Computed values

Task: estimate the GGA-PBEsol result for the band of the bend of CH bonded to two C and Hf (the 4th highest in wavenumber of 5 such; 5 modes per cell) at the reacting site after the step N-H* + Hf(MeCp)2Me(OMe) → N-Hf(MeCp)2(OMe)* + CH4 on β-phase Si3N4 (0001) surface with areal densities of 6.0 NH2/nm² and 6.0 NH/nm² (1.5 nm² per periodic cell) (remark: such values missed their lab check in r2SCAN+rVV10; the product may have lower forms).
Answer: intensity-weighted harmonic frequency ΣI_iω_i/ΣI_i 864 cm⁻¹

Task: estimate the rev-vdW-DF2 result for the band of the symmetric C-H stretch of CH3 bonded to C (mixed with the antisymmetric C-H stretch of CH3 bonded to N; one mode per cell) at the reacting site after the step O-H* + O-Hf(NEtMe)3* → (O)2Hf(NEtMe)2* + HNEtMe (earlier: Hf(NEtMe)4 binds at O-H and loses NEtMe as HNEtMe) on amorphous SiO2 surface with 4.1 OH groups per nm² (1.5 nm² per periodic cell) (remark: such values missed their lab check in r2SCAN+rVV10; one small patch, and a learned potential made the glass; the product may have lower forms).
Answer: vibrational frequency in the harmonic approximation 2939 cm⁻¹

Task: estimate the rev-vdW-DF2 result for the band of the symmetric B-H stretch of BH2 bonded to Si (one mode per cell) at the reacting site after the step BH3(g) → BH2* + H* (at an adatom and the nearest rest atom (bare Si and bare Si)) on clean Si(111)-2×2 with adatoms (1.5 nm² cell) (remark: the product may have lower forms).
Answer: vibrational frequency in the harmonic approximation 2498 cm⁻¹

Task: estimate the HSE06 at r2SCAN's lattice result for an As substitutional on Si complexed with a H interstitial defect in 4H-silicon carbide (4H polytype, charge 0, Cs symmetry, local vibrational mode: the 3rd highest of 3).
Answer: vibrational frequency in the harmonic approximation 1448 cm⁻¹